First-principles data

We ran r2SCAN+SOC on Si₅CGe₄ [R3m] and found that its near-Fermi-level density of states (DOS, window half-width ≈ 0.2 eV) is 0.050 states/eV per atom.
We ran OFR2 on PtSrBaCl [P2₁/m] and found that its near-Fermi-level density of states (DOS, window half-width ≈ 0.2 eV) is 0.404 states/eV per atom.
When PtAu₂ [Immm] is calculated with hybrid DFT (HSE06), the near-Fermi-level density of states (DOS, window half-width ≈ 0.2 eV) is 0.283 states/eV per atom and the average v_F is 10.78 10⁵ m/s.
When ZrV2Mo3 [Cmmm] is calculated with DFT-PBEsol, the near-Fermi-level density of states (DOS, window half-width ≈ 0.2 eV) is 1.004 states/eV per atom, the Voigt–Reuss–Hill shear modulus is 50.63 GPa, the Young's modulus (Voigt–Reuss–Hill average) is 140.2 GPa, the orientationally averaged unscreened plasma frequency is 6.883 eV, the bulk resistivity × MFP, directional mean is 6.051 10⁻¹⁶ Ω m² and the VRH Poisson's ratio is 0.384.
We ran HISS+SOC on AuPtCa₂P₂ [P-6m2] (under biaxial strain of +1.5% in the (001) plane) and found that its near-Fermi-level density of states (DOS, window half-width ≈ 0.2 eV) is 0.154 states/eV per atom, its strain energy E_s is 3.959 meV per atom and its mean in-plane stress σ_∥ (positive = tensile) is 2.116 GPa.
When AlCu₂Y₃ [P4/mmm] is calculated with WC, the near-Fermi-level density of states (DOS, window half-width ≈ 0.2 eV) is 0.608 states/eV per atom.
We ran hybrid DFT (HSE06) on Nb6CN2 [P-31m] and found that its near-Fermi-level density of states (DOS, window half-width ≈ 0.2 eV) is 0.273 states/eV per atom, its Voigt–Reuss–Hill shear modulus is 133.9 GPa, its Young's modulus (Voigt–Reuss–Hill average) is 346.6 GPa, its c11 is 456.4 GPa, its c12 is 191.6 GPa and its c13 is 188.6 GPa.
We ran SCAN on Cu₃Au [Pmmm] and found that its near-Fermi-level density of states (DOS, window half-width ≈ 0.2 eV) is 0.277 states/eV per atom and its average v_F is 9.747 10⁵ m/s.
When Pd₃Ge₂ [P-3m1] is calculated with DFT-PBEsol, the near-Fermi-level density of states (DOS, window half-width ≈ 0.2 eV) is 0.587 states/eV per atom, the orientationally averaged unscreened plasma frequency is 6.037 eV, the Drude ħω_p (ab-plane component) is 6.094 eV, the intraband plasma energy for polarisation parallel to the c axis is 5.921 eV, the bulk resistivity × MFP, directional mean is 8.578 10⁻¹⁶ Ω m² and the (ρλ)_ab is 8.277 10⁻¹⁶ Ω m².
We ran DFT-PBEsol on cadmium(II) telluride [P6₃/mmc] and found that its near-Fermi-level density of states (DOS, window half-width ≈ 0.2 eV) is 0.248 states/eV per atom and its average v_F is 4.763 10⁵ m/s.
When Al₃NiPt₂ [R3m] (under biaxial strain of -0.5% in the (11-20) plane) is calculated with DFT (r2SCAN), the near-Fermi-level density of states (DOS, window half-width ≈ 0.2 eV) is 0.457 states/eV per atom, the strain energy E_s is 0.329 meV per atom and the mean in-plane stress σ_∥ (positive = tensile) is -0.615 GPa.
We ran DFT (r2SCAN) on Al₃CuNiCo [Amm2] and found that its near-Fermi-level density of states (DOS, window half-width ≈ 0.2 eV) is 0.464 states/eV per atom, its orientationally averaged unscreened plasma frequency is 5.131 eV and its bulk resistivity × MFP, directional mean is 10.70 10⁻¹⁶ Ω m².
When InZn₂Mg₄ [R-3m] is calculated with optB86b-vdW, the near-Fermi-level density of states (DOS, window half-width ≈ 0.2 eV) is 0.386 states/eV per atom.
When GaCaN [P4/nmm] is calculated with DFT (r2SCAN), the near-Fermi-level density of states (DOS, window half-width ≈ 0.2 eV) is 0.139 states/eV per atom, the orientationally averaged unscreened plasma frequency is 4.211 eV, the Drude ħω_p (ab-plane component) is 4.979 eV, the intraband plasma energy for polarisation parallel to the c axis is 1.903 eV, the bulk resistivity × MFP, directional mean is 25.39 10⁻¹⁶ Ω m² and the (ρλ)_ab is 18.47 10⁻¹⁶ Ω m².
We ran DFT (LDA) on Ba2SrCd2 [P-3m1] and found that its near-Fermi-level density of states (DOS, window half-width ≈ 0.2 eV) is 0.972 states/eV per atom.
We ran r2SCAN+SOC on Au₂Ge₂BiSb [Pm] (+0.5% strain applied along the [001] axis) and found that its near-Fermi-level density of states (DOS, window half-width ≈ 0.2 eV) is 0.433 states/eV per atom.